Simulation summary

According to LDA, the (001) surface of C49 TiSi2 (Cmcm) (8.9 Å film) (remark: doubtful: it includes the strain energy of another functional's geometry) has a surface energy of 2.0 J/m2.
At the PBE+D3 level, a (11-20)-oriented surface of trigonal AsCd2Cl (P3m1, trigonal) (film thickness 8.8 Å) (remark: doubtful: it includes the strain energy of another functional's geometry) shows a surface energy of 0.3 J/m2.
At the r²SCAN+rVV10 level, a (11-20)-oriented surface of rhombohedral GeSeSnTe (R3m, rhombohedral) (film thickness 6.3 Å) (remark: doubtful: it includes the strain energy of another functional's geometry) shows a surface energy of 0.5 J/m2.
At the PBEsol+D3(BJ) level, the (010) surface of cotunnite-type CaH2 (Pnma) (7.1 Å film) (remark: doubtful: it includes the strain energy of another functional's geometry) shows a surface energy of 1.0 J/m2.
At the PBE level, a (110)-oriented surface of orthorhombic Co2FePt (Pmmm, orthorhombic) (film thickness 8.4 Å) (remark: doubtful: it includes the strain energy of another functional's geometry) shows a surface energy of 1.8 J/m2.
At the PET-OMat-S (machine-learned potential) level, a (100)-oriented surface of orthorhombic NiRuSiSn (Pmn21, orthorhombic) (film thickness 5.5 Å) shows a surface energy of 1.6 J/m2.
According to LDA, a (11-20)-oriented surface of rhombohedral Ga2PSb (R3m, rhombohedral) (film thickness 6.1 Å) has a surface energy of 0.7 J/m2.
At the PBE level, a (11-20)-oriented surface of trigonal CuGaSSe (P3m1, trigonal) (film thickness 5.9 Å) shows a surface energy of 0.2 J/m2.
At the r²SCAN level, a (100)-oriented surface of MoPt2-type Ni2V (film thickness 6.2 Å) shows a surface energy of 2.9 J/m2.
According to MEAM (force field), a (111)-oriented surface of fcc Ni (film thickness 12.2 Å) has a surface energy of 1.6 J/m2. When Ni (Fm-3m) is measured, the mean surface energy is 1.9 J/m².
At the MACE-MPA-0 (machine-learned potential) level, a (001)-oriented surface of epsilon-FeSi (film thickness 6.6 Å) shows a surface energy of 2.1 J/m2.
According to PBE, a (100)-oriented surface of tetragonal AlSb (I-4m2, tetragonal) (film thickness 10.9 Å) has a surface energy of 0.4 J/m2.
According to r²SCAN+D3(BJ), a (001)-oriented surface of monoclinic GeO2 (C2/m, monoclinic) (film thickness 6.4 Å) (remark: doubtful: it includes the strain energy of another functional's geometry) has a surface energy of 0.7 J/m2.
According to PBE, a (010)-oriented surface of huanzalaite (MgO4W) (film thickness 17.3 Å) has a surface energy of 0.5 J/m2.
According to PBE, the (010) surface of fergusonite LaNbO4 (C2/c) (11.4 Å film) (remark: doubtful: it includes the strain energy of another functional's geometry) has a surface energy of 0.9 J/m2.
According to revTPSS, a (10-10)-oriented surface of hexagonal HgS (P63mc, hexagonal) (film thickness 10.8 Å) (remark: doubtful: it includes the strain energy of another functional's geometry) has a surface energy of 0.2 J/m2.
At the PBE level, a (111)-oriented surface of L12 TiZn3 (film thickness 4.5 Å) (remark: doubtful: it includes the strain energy of another functional's geometry) shows a surface energy of 1.3 J/m2.
According to PBEsol, the (11-20) surface of AgAl (P-6m2) (7.3 Å film) has a surface energy of 1.0 J/m2.
According to LDA, a (100)-oriented surface of monoclinic CSi (C2/m, monoclinic) (film thickness 5.0 Å) (remark: doubtful: it includes the strain energy of another functional's geometry) has a surface energy of 2.0 J/m2. Experiment gives CSi (hexagonal, P63mc) a mean surface energy of 3 J/m².
According to PET-OMat-S (machine-learned potential), the (001) surface of LiSbS2 (C2/c) (8.2 Å film) has a surface energy of 0.2 J/m2.
At the PBEsol level, a (110)-oriented surface of orthorhombic CoNiSi2 (Pmm2, orthorhombic) (film thickness 6.5 Å) shows a surface energy of 1.5 J/m2.
At the LDA (VWN) level, a (110)-oriented surface of tetragonal AgTi2 (I4/mmm, tetragonal) (film thickness 12.1 Å) (remark: doubtful: it includes the strain energy of another functional's geometry) shows a surface energy of 2.2 J/m2.
According to SevenNet-l3i5 (machine-learned potential), a (100)-oriented surface of tetragonal F4MgZn (P-421m, tetragonal) (film thickness 4.7 Å) has a surface energy of 0.5 J/m2.
According to EAM (force field), a (100)-oriented surface of monoclinic ReW4 (C2/m, monoclinic) (film thickness 12.9 Å) has a surface energy of 2.9 J/m2.